Calculated properties

Calculations on W_Hf near the a-HfO2/monolayer WSe2 interface (1.8 Å from interface 1 in a-HfO2, coordinated by 5 O) with HSE06+D3(BJ) (remark: one site in one model; shallow levels aren't counted; includes a wider rearrangement of the stack) yield a stable charge with the Fermi level at the VBM of monolayer WSe2 of 2 e and a stable charge with the Fermi level at the CBM of monolayer WSe2 of 0.00 e.

Calculations on the aqueous Si-Si bond oxidation reaction Si(SiH3)(OH)2-SiH3 + H2O2 (cluster model of silicon) (1 mol/L etchant, direct one-step oxidation, no extra explicit H2O) with r2SCAN-D4/SMD//B3LYP-D4 (remark: this method missed its lab check; the change with temperature is unreliable) yield a log10 of the Eyring rate per bond in s⁻¹ (80 °C, 1 mol/L of etchant) of 1.4.

Calculations on the N interstitial (N_i) in HZO (Pc) (M_tot = 1 μ_B at q = 0, M_tot = 0 μ_B at q = -1) with DD-r2SCAN yield a transition level above valence band (0/-1) of 3.07 eV and a transition level below conduction band (0/-1) of 3.26 eV.

With rev-vdW-DF2, we obtain for a lone Sb atom adsorbed on H-covered Si(100)-2×1 (two H per dimer, one on each Si atom) (remark: the same calculation in r2SCAN+rVV10 missed its lab check on barriers) a hopping diffusion barrier in the easiest direction of 1.800 eV and a hopping diffusion barrier in the second easiest direction of 1.808 eV.

With LAK on r2SCAN geometries, we obtain for an O atom (neighbours In at 2.15 Å (which has 6 O), In at 2.17 Å (4 O), In at 2.18 Å (6 O), In at 2.24 Å (5 O); 2.6 Å from the defect) at an O vacancy with one H 2.1 Å away (charge -1; as H on metal; the missing O was bonded to 3 In; the metals nearest to the vacant site are In at 1.6 Å, In at 1.8 Å, In at 2.1 Å, In at 3.6 Å and In at 3.8 Å) in amorphous-phase In2O3 (remark: such values missed their lab check; a learned potential made the glass; it may ionize in a larger cell; metals trap two of the electrons, and in HSE06 such forms are almost never as stable as charge +1) a quadrupole coupling C_Q of ¹⁷O of 2.08 MHz and a field-gradient asymmetry η of 0.64.

With HISS, we obtain for interstitial H near Si3N4 on polar GaN faces (site in GaN, distance to interface 1 = 3.7 Å, GaN(0001) of Ga polarity next to Si3N4, q = +1: bound to 1 N, q = -1: bound to 2 Ga) (remark: one site in one model; a metastable level in HSE06; the H stays a proton, with its electrons on the stack's own atoms; the same calculation in HSE06 missed its lab check) a transition level above valence band of GaN (+1/0) of 3.75 eV.

Calculations on a surface Si atom (bonded to 3 N, and to N of the adsorbate; 0.4 Å above the adsorbate-free surface's top heavy atom; Si-N 1.67 to 1.77 Å, Si-adsorbate N 1.81 Å) beside reacted Hf(NMe2)4 (split into C6H17HfN3 (on N and Si), H (on N) and C2H6N (on Si)) on clean β-Si3N4(10-10) surface (adsorbed at a surface density of 0.76 × 10¹⁴ per cm²) with r2SCAN ΔSCF on r2SCAN+rVV10 geometries (remark: its lab check passed, but had no case like this; other products may be lower) yield a core-level Si 2p3/2 binding energy (from the vacuum level of the adsorbate-free surface, calibrated to one measured line) of 108.40 eV, a core-level Si 2p3/2 binding-energy shift (relative to the substrate's own line) of 1.01 eV, an initial-state part of the Si 2p3/2 shift (relative to the substrate's own line) of 1.05 eV and a final-state (screening) part of the Si 2p3/2 shift (relative to the substrate's own line) of -0.04 eV.

With r2SCAN on HSE06 geometries, we obtain for a N–Y defect pair (NO–YHf) in monoclinic hafnium oxide (P2_1/c) (charge -1, spin 1/2, on the O site with 4 Hf at a mean 2.20 Å, about C1 symmetry, nucleus: Hf with 6 O at 2.04 to 2.30 Å and 1 N at 2.15 Å, 2.15 Å from the atom with the most spin) (remark: this charge is never the stable one) a net spin on the atom (in its Voronoi cell) of -0.006 electrons.

With DFT-HSE06, we obtain for defect complex of an oxygen vacancy and an added sulfur atom near the a-HfO2/a-In2O3 heterointerface (z = 2.0 Å into amorphous HfO2, with z = 0 at interface 1) (remark: one site in one model) a net spin moment (charge state +6) of 0.00 μB, a length of the S atom's shortest bond, to O (charge state +6) of 1.499 Å and an intrinsic atomic orbital (IAO) charge of the S atom (charge state +6) of 1.81 e.

Calculations on interstitial H in the subsurface of Si/Ti-terminated TiSi(210) (axes b < c < a, the most weakly bound atom of an adsorbed layer of 10.3 H atoms/nm² (10 per cell), with the others left on the surface, most stable site 2.15 to 4.3 Å deep) with BEEF-vdW on rescaled rev-vdW-DF2 geometries (remark: the same calculation in rev-vdW-DF2 missed its lab check on pure metals) yield an energy relative to H on the surface of 0.22 eV.

With PBEsol on HSE06 geometries, we obtain for an Y dopant on a Sn site (YSn) in cassiterite (tin dioxide) (charge +1, spin 1, about C2v symmetry, nucleus: Sn with 6 O at 1.99 to 2.16 Å, 2.16 Å from the atom with the most spin, mean of 2 alike) (remark: not a gapped ground state in this method) a net spin on the atom (in its Voronoi cell) of -0.007 electrons.

Calculations on an O atom (bonded to 1 In, 2 Ga and 1 Zn; 2.58 Å from the defect) at interstitial H (charge +1; as a hydroxyl; nearest metals Zn at 2.4 Å, Ga at 2.4 Å, Zn at 2.6 Å, In at 2.7 Å and Ga at 2.8 Å) in amorphous In-Ga-Zn oxide (In:Ga:Zn = 1:1:4) with DFT-r2SCAN (remark: such values missed their lab check; a learned potential made the glass; includes a lasting rearrangement of the glass) yield a quadrupole coupling C_Q of ¹⁷O of -2.28 MHz and a field-gradient asymmetry η of 0.74.